Task: estimate the AM05 result for CoPdCu2N (P4/mmm) (remark: doubtful).
Answer: average DOS within approximately ±0.2 eV of the Fermi level 0.701 states/eV per atom

Task: estimate the DFT-HSE06 result for C₃GeSi₆ (R3m).
Answer: average DOS within approximately ±0.2 eV of the Fermi level 0.127 states/eV per atom

Q: What does rev-vdW-DF2 give for Ga₃NPAs (P3m1) (at 15 GPa)?
A: The average DOS within approximately ±0.2 eV of the Fermi level is 0.083 states/eV per atom.

Task: estimate the DFT-PBEsol result for V₃Cu₂ (I4/mmm) (at 4 GPa).
Answer: average DOS within approximately ±0.2 eV of the Fermi level 0.718 states/eV per atom

Q: What does r2SCAN+D3(BJ) give for Y5RuAl4 (P4/mmm) (on the lattice of Sc5RuAl4)?
A: The average DOS within approximately ±0.2 eV of the Fermi level is 0.260 states/eV per atom.

Task: estimate the r2SCAN+SOC result for Hf2AlSi2 (Immm).
Answer: average DOS within approximately ±0.2 eV of the Fermi level 0.379 states/eV per atom

Q: What does DFT (LDA) give for HfPt (P4/nmm)?
A: The average DOS within approximately ±0.2 eV of the Fermi level is 0.786 states/eV per atom and the Fermi-surface average of vF is 3.895 10⁵ m/s.

Task: estimate the DFT-r2SCAN result for La6Cu3Ni (Amm2).
Answer: average DOS within approximately ±0.2 eV of the Fermi level 0.960 states/eV per atom

Task: estimate the DFT (LDA) result for Y₂Pt₂In (Immm).
Answer: average DOS within approximately ±0.2 eV of the Fermi level 0.583 states/eV per atom

Q: What does LDA (VWN) give for EuOCl (europium oxychloride) (R-3m)?
A: The average DOS within approximately ±0.2 eV of the Fermi level is 2.011 states/eV per atom, the electron spin polarization in an energy window around EF is 100 % and the largest local magnetic moment (spin contribution) is 6.105 Bohr magnetons.

Task: estimate the DFT-PBEsol result for Sc₂HfInC (P4/mmm) (+1% uniaxial strain along [110]).
Answer: average DOS within approximately ±0.2 eV of the Fermi level 0.409 states/eV per atom, ΔE vs. the undeformed cell 1.167 meV atom⁻¹ and uniaxial stress (tension positive) 2.047 GPa

Task: estimate the DFT (LDA) result for CoPt₂Ni (P2/m).
Answer: average DOS within approximately ±0.2 eV of the Fermi level 1.300 states/eV per atom, Fermi-surface average of vF 2.940 10⁵ m/s, electron spin polarization in an energy window around EF -62.60 % and largest local magnetic moment (spin contribution) 1.791 Bohr magnetons

Q: What does DFT-HSE06 give for B2 cobalt monosilicide (-1.5% biaxial strain in the (001) plane)?
A: The average DOS within approximately ±0.2 eV of the Fermi level is 0.095 states/eV per atom, the electron spin polarization in an energy window around EF is 49.34 %, the largest local magnetic moment (spin contribution) is 1.075 Bohr magnetons, the ΔE vs. the undeformed cell is 4.254 meV atom⁻¹ and the avg. in-plane stress (+ = tension) is -4.894 GPa.

Q: What does DFT (LDA) give for YScZnIn (F-43m)?
A: The average DOS within approximately ±0.2 eV of the Fermi level is 0.807 states/eV per atom and the Fermi-surface average of vF is 2.783 10⁵ m/s.

Task: estimate the r2SCAN-L result for NbWSiC3 (P3m1) (+1.6% biaxial strain in the (10-10) plane).
Answer: average DOS within approximately ±0.2 eV of the Fermi level 0.449 states/eV per atom, ΔE vs. the undeformed cell 8.248 meV atom⁻¹ and avg. in-plane stress (+ = tension) 6.780 GPa

Q: What does WC give for CdNiSnSe4 (I-4) (remark: not the ground state)?
A: The average DOS within approximately ±0.2 eV of the Fermi level is 0.651 states/eV per atom, the electron spin polarization in an energy window around EF is -64.09 % and the largest local magnetic moment (spin contribution) is 1.089 Bohr magnetons.

Q: What does PBEsol+SOC give for CoNi₇ (Fm-3m) (remark: doubtful)?
A: The average DOS within approximately ±0.2 eV of the Fermi level is 1.594 states/eV per atom.

Task: estimate the AM05 result for Y₂Cu₃Ga (Cm).
Answer: average DOS within approximately ±0.2 eV of the Fermi level 0.658 states/eV per atom

Task: estimate the HISS result for SrPtGa₂ (R-3m).
Answer: average DOS within approximately ±0.2 eV of the Fermi level 0.639 states/eV per atom and Fermi-surface average of vF 4.872 10⁵ m/s

Q: What does DFT-r2SCAN give for RuNi (R-3m)?
A: The average DOS within approximately ±0.2 eV of the Fermi level is 1.212 states/eV per atom and the Fermi-surface average of vF is 3.990 10⁵ m/s.

Task: estimate the WC result for Ba₂CuZn (R3m).
Answer: average DOS within approximately ±0.2 eV of the Fermi level 0.832 states/eV per atom and Fermi-surface average of vF 3.956 10⁵ m/s

Q: What does optB86b-vdW give for TaSi (I4₁/amd)?
A: The average DOS within approximately ±0.2 eV of the Fermi level is 0.696 states/eV per atom and the Fermi-surface average of vF is 4.754 10⁵ m/s.

Q: What does LDA (VWN) give for Hf₂SSe₂Te (P3m1)?
A: The average DOS within approximately ±0.2 eV of the Fermi level is 0.211 states/eV per atom.

Task: estimate the r2SCAN+rVV10 result for WCo (Pmma).
Answer: average DOS within approximately ±0.2 eV of the Fermi level 0.810 states/eV per atom and Fermi-surface average of vF 4.033 10⁵ m/s